AgLaNb2O7 in I-4m2, tetragonal
functional: r²SCAN
strongest Raman line: 899 cm-1
strongest Raman line percent of area: 31
strongest Raman line efficiency: 950 ×10⁻⁹ per cm per sr
total Raman efficiency: 3000 ×10⁻⁹ per cm per sr
mean electronic permittivity: 4.73

Mo3V in Fm-3m, cubic
functional: r²SCAN
strongest Raman line: 224 cm-1

BCaO4Sc in Pnma, orthorhombic
functional: r²SCAN
strongest Raman line: 446 cm-1
strongest Raman line percent of area: 14
strongest Raman line efficiency: 29 ×10⁻⁹ per cm per sr
total Raman efficiency: 200 ×10⁻⁹ per cm per sr
mean electronic permittivity: 3.35

PtS2 in P63mc
functional: r2SCAN+rVV10 and r2SCAN
strongest Raman line: 346 cm-1
strongest Raman line percent of area: 40
strongest Raman line efficiency: 17000 ×10⁻⁹ per cm per sr
total Raman efficiency: 42000 ×10⁻⁹ per cm per sr
mean electronic permittivity: 12.46

Mg5O6Zn in C2/m, monoclinic
functional: r²SCAN
strongest Raman line: 528 cm-1
strongest Raman line percent of area: 18
strongest Raman line efficiency: 3.1 ×10⁻⁹ per cm per sr
total Raman efficiency: 17 ×10⁻⁹ per cm per sr
mean electronic permittivity: 3.23

BeCd2O3 in Cmc21, orthorhombic
functional: r²SCAN
strongest Raman line: 543 cm-1
strongest Raman line percent of area: 33
strongest Raman line efficiency: 260 ×10⁻⁹ per cm per sr
total Raman efficiency: 780 ×10⁻⁹ per cm per sr
mean electronic permittivity: 4.53

BiCa2O6Y in R3, rhombohedral
functional: r²SCAN
strongest Raman line: 642 cm-1
strongest Raman line percent of area: 48
strongest Raman line efficiency: 600 ×10⁻⁹ per cm per sr
total Raman efficiency: 1300 ×10⁻⁹ per cm per sr
mean electronic permittivity: 4.14

LaS6Y3 in P21/m, monoclinic
functional: r²SCAN
strongest Raman line: 267 cm-1
strongest Raman line percent of area: 13
strongest Raman line efficiency: 170 ×10⁻⁹ per cm per sr
total Raman efficiency: 1300 ×10⁻⁹ per cm per sr
mean electronic permittivity: 6.19

CaCr2O8Sr in I-4m2, tetragonal
functional: r²SCAN
strongest Raman line: 943 cm-1
strongest Raman line percent of area: 23
strongest Raman line efficiency: 190 ×10⁻⁹ per cm per sr
total Raman efficiency: 860 ×10⁻⁹ per cm per sr
mean electronic permittivity: 3.28

Bi6Ca4O13 in Amm2, orthorhombic
functional: r²SCAN
strongest Raman line: 583 cm-1
strongest Raman line percent of area: 14
strongest Raman line efficiency: 440 ×10⁻⁹ per cm per sr
total Raman efficiency: 3100 ×10⁻⁹ per cm per sr
mean electronic permittivity: 4.98

chalcopyrite As2CdSi
functional: r²SCAN
strongest Raman line: 83 cm-1
strongest Raman line percent of area: 24
strongest Raman line efficiency: 980 ×10⁻⁹ per cm per sr
total Raman efficiency: 4100 ×10⁻⁹ per cm per sr
mean electronic permittivity: 11.43
experiment: electronic permittivity = 11.6 (in the basal plane)

CaMg2N2 in P-3m1
functional: r²SCAN
strongest Raman line: 345 cm-1
strongest Raman line percent of area: 51
strongest Raman line efficiency: 130 ×10⁻⁹ per cm per sr
total Raman efficiency: 250 ×10⁻⁹ per cm per sr
mean electronic permittivity: 5.16

Ba2O7V2 in P-1, triclinic
functional: r²SCAN
strongest Raman line: 942 cm-1
strongest Raman line percent of area: 15
strongest Raman line efficiency: 180 ×10⁻⁹ per cm per sr
total Raman efficiency: 1200 ×10⁻⁹ per cm per sr
mean electronic permittivity: 3.67

fergusonite LuNbO4 in C2/c
functional: r²SCAN
strongest Raman line: 812 cm-1
strongest Raman line percent of area: 34
strongest Raman line efficiency: 490 ×10⁻⁹ per cm per sr
total Raman efficiency: 1400 ×10⁻⁹ per cm per sr
mean electronic permittivity: 4.62

B-Nb2O5
functional: r²SCAN
strongest Raman line: 743 cm-1
strongest Raman line percent of area: 29
strongest Raman line efficiency: 1900 ×10⁻⁹ per cm per sr
total Raman efficiency: 6600 ×10⁻⁹ per cm per sr
mean electronic permittivity: 5.65

BiO8V2Y in I-4m2, tetragonal
functional: r²SCAN
strongest Raman line: 893 cm-1
strongest Raman line percent of area: 36
strongest Raman line efficiency: 730 ×10⁻⁹ per cm per sr
total Raman efficiency: 2000 ×10⁻⁹ per cm per sr
mean electronic permittivity: 4.66